{"formula": "I-42m Cu2CdGeTe4(001) on F-43m ZnTe(100)", "xc": "r2SCAN+rVV10 with HSE06 band edges", "valence band offset (film relative to the substrate) [eV]": -0.172, "conduction band offset (film relative to the substrate) [eV]": -1.68}
{"formula": "I4/mmm Na2HgO2(001) on P-6m2 GaSe(0001)", "xc": "r2SCAN+rVV10 with HSE06 band edges", "valence band offset (film relative to the substrate) [eV]": 0.788, "conduction band offset (film relative to the substrate) [eV]": 1.80}
{"formula": "AlGaAs₂(100) [P4̄m2] [zincblende (110)]/CuGaSe₂(110) [I4̄2d] interface", "xc": "r2SCAN+rVV10 with HSE06 band edges", "valence band offset (film relative to the substrate) [eV]": 0.212, "conduction band offset (film relative to the substrate) [eV]": 0.598}
{"formula": "C2/m As2Te3(001) on R-3m RbDyS2(0001)", "xc": "r2SCAN+rVV10 with HSE06 band edges", "remark": "4f levels left out", "valence band offset (film relative to the substrate) [eV]": -0.417, "conduction band offset (film relative to the substrate) [eV]": -2.89}
{"formula": "AgAlS₂(110) [I4̄2d]/CaF₂(110) [Fm3̄m] interface, coincidence cell 3", "xc": "r2SCAN+rVV10 with HSE06 band edges", "valence band offset (film relative to the substrate) [eV]": 4.57, "conduction band offset (film relative to the substrate) [eV]": -1.73}
{"formula": "Bi₂Te₂S(0001) [R3̄m]/BiVO₄(010) [C2/c] interface", "xc": "r2SCAN+rVV10 with HSE06 band edges", "valence band offset (film relative to the substrate) [eV]": 2.25, "conduction band offset (film relative to the substrate) [eV]": -0.660}
{"formula": "F-43m ZnTe(100) on Fm-3m CaS(100)", "xc": "r2SCAN+rVV10 with HSE06 band edges", "valence band offset (film relative to the substrate) [eV]": 1.56, "conduction band offset (film relative to the substrate) [eV]": 0.202}
{"formula": "InAs(110) [F4̄3m]/MoO₃(100) [Pnma] interface, coincidence cell 2", "xc": "r2SCAN+rVV10 with HSE06 band edges", "valence band offset (film relative to the substrate) [eV]": 1.99, "conduction band offset (film relative to the substrate) [eV]": -0.923}
{"formula": "Pr₂O₂Te(102) [I4/mmm]/CdSe(101̄0) [P6₃mc] interface", "xc": "r2SCAN+rVV10 with HSE06 band edges", "remark": "4f levels left out", "valence band offset (film relative to the substrate) [eV]": 1.13, "conduction band offset (film relative to the substrate) [eV]": 1.92}
{"formula": "P63/mmc TlInS2(10-12) on Pm-3m SrTiO3(100), fit 3", "xc": "r2SCAN+rVV10 with HSE06 band edges", "valence band offset (film relative to the substrate) [eV]": 1.75, "conduction band offset (film relative to the substrate) [eV]": -0.804}
{"formula": "Nd₂O₂Se(0001) [P3̄m1]/InP(111)B [F4̄3m] interface", "xc": "r2SCAN+rVV10 with HSE06 band edges", "remark": "4f levels left out", "valence band offset (film relative to the substrate) [eV]": 0.216, "conduction band offset (film relative to the substrate) [eV]": 1.82}
{"formula": "SrMg₂Bi₂(0001) [P3̄m1]/CuAlS₂(110) [I4̄2d] interface, coincidence cell 2", "xc": "r2SCAN+rVV10 with HSE06 band edges", "valence band offset (film relative to the substrate) [eV]": 1.74, "conduction band offset (film relative to the substrate) [eV]": -0.831}
{"formula": "Ba₂CaWO₆(112) [I4/m]/BAs(110) [F4̄3m] interface", "xc": "r2SCAN+rVV10 with HSE06 band edges", "valence band offset (film relative to the substrate) [eV]": -3.79, "conduction band offset (film relative to the substrate) [eV]": -1.30}
{"formula": "WO₃(001) [P4/nmm]/SrMg₂As₂(0001) [P3̄m1] interface", "xc": "r2SCAN+rVV10 with HSE06 band edges", "valence band offset (film relative to the substrate) [eV]": -2.76, "conduction band offset (film relative to the substrate) [eV]": -2.95}
{"formula": "KHoS₂(101̄4) [R3̄m]/PbZrO₃(100) [Pbam] interface", "xc": "r2SCAN+rVV10 with HSE06 band edges", "remark": "4f levels left out", "valence band offset (film relative to the substrate) [eV]": -0.103, "conduction band offset (film relative to the substrate) [eV]": -0.456}
{"formula": "RuSi(110) [P2₁3]/Th₃Sb₄(110) [I4̄3d] interface", "xc": "r2SCAN+rVV10 with HSE06 band edges", "valence band offset (film relative to the substrate) [eV]": 0.0697, "conduction band offset (film relative to the substrate) [eV]": 0.631}
{"formula": "As₂Se₃(010) [P2₁/c]/BN(110) [F4̄3m] interface", "xc": "r2SCAN+rVV10 with HSE06 band edges", "valence band offset (film relative to the substrate) [eV]": 2.00, "conduction band offset (film relative to the substrate) [eV]": -1.83}
{"formula": "SrS(100) [Fm3̄m]/Th₃P₄(100) [I4̄3d] interface", "xc": "r2SCAN+rVV10 with HSE06 band edges", "valence band offset (film relative to the substrate) [eV]": -1.81, "conduction band offset (film relative to the substrate) [eV]": 1.06}
{"formula": "Fm-3m MgO(100) on F-43m NbFeSb(100)", "xc": "r2SCAN+rVV10 with HSE06 band edges", "valence band offset (film relative to the substrate) [eV]": -2.66, "conduction band offset (film relative to the substrate) [eV]": 2.78}
{"formula": "P-3m1 MgBr2(0001) on F-43m BAs(110)", "xc": "r2SCAN+rVV10 with HSE06 band edges", "valence band offset (film relative to the substrate) [eV]": -2.58, "conduction band offset (film relative to the substrate) [eV]": 1.13}
{"formula": "InSe(0001) [P6₃/mmc]/CdO(100) [Fm3̄m] interface", "xc": "r2SCAN+rVV10 with HSE06 band edges", "valence band offset (film relative to the substrate) [eV]": -0.138, "conduction band offset (film relative to the substrate) [eV]": 0.105}
{"formula": "Fm-3m GeTe(100) on Pnma PrScO3(101), fit 2", "xc": "r2SCAN+rVV10 with HSE06 band edges", "remark": "4f levels left out", "valence band offset (film relative to the substrate) [eV]": 2.83, "conduction band offset (film relative to the substrate) [eV]": -2.96}
{"formula": "K₃OI(100) [Pm3̄m]/Cu₂ZnSnS₄(001) [I4̄] interface, coincidence cell 2", "xc": "r2SCAN+rVV10 with HSE06 band edges", "valence band offset (film relative to the substrate) [eV]": -0.867, "conduction band offset (film relative to the substrate) [eV]": 0.159}
{"formula": "SnO₂(110) [P4₂/mnm]/NaTlO₂(101̄4) [R3̄m] interface", "xc": "r2SCAN+rVV10 with HSE06 band edges", "valence band offset (film relative to the substrate) [eV]": -0.626, "conduction band offset (film relative to the substrate) [eV]": 0.400}
{"formula": "BiOF(001) [P4/nmm]/GaSe(0001) [P6₃/mmc] interface", "xc": "r2SCAN+rVV10 with HSE06 band edges", "valence band offset (film relative to the substrate) [eV]": -1.95, "conduction band offset (film relative to the substrate) [eV]": 0.458}
{"formula": "TiO₂(100) [P4₂/mnm]/RuSi(100) [P2₁3] interface", "xc": "r2SCAN+rVV10 with HSE06 band edges", "valence band offset (film relative to the substrate) [eV]": -2.64, "conduction band offset (film relative to the substrate) [eV]": 0.0351}
{"formula": "BiO₂(100) [C2/c]/MgNb₂O₆(100) [Pbcn] interface", "xc": "r2SCAN+rVV10 with HSE06 band edges", "valence band offset (film relative to the substrate) [eV]": 0.804, "conduction band offset (film relative to the substrate) [eV]": -2.07}
{"formula": "CsCl(110) [Pm3̄m]/PtS(101) [P4₂/mmc] interface", "xc": "r2SCAN+rVV10 with HSE06 band edges", "valence band offset (film relative to the substrate) [eV]": -2.28, "conduction band offset (film relative to the substrate) [eV]": 2.74}
{"formula": "BaF₂(111) [Fm3̄m]/BiOF(001) [P4/nmm] interface", "xc": "r2SCAN+rVV10 with HSE06 band edges", "valence band offset (film relative to the substrate) [eV]": -1.71, "conduction band offset (film relative to the substrate) [eV]": 2.92}
{"formula": "CaMgC₂O₆(101̄4) [R3̄]/Ba₂PCl(011̄2) [R3̄m] interface", "xc": "r2SCAN+rVV10 with HSE06 band edges", "valence band offset (film relative to the substrate) [eV]": -4.11, "conduction band offset (film relative to the substrate) [eV]": 1.27}
{"formula": "Sb₂Se₃(100) [Pnma]/InP(110) [F4̄3m] interface", "xc": "r2SCAN+rVV10 with HSE06 band edges", "valence band offset (film relative to the substrate) [eV]": -0.672, "conduction band offset (film relative to the substrate) [eV]": -0.713}
{"formula": "F-43m GaN(100) on I4/mmm K2HgO2(001)", "xc": "r2SCAN+rVV10 with HSE06 band edges", "valence band offset (film relative to the substrate) [eV]": 1.93, "conduction band offset (film relative to the substrate) [eV]": 1.65}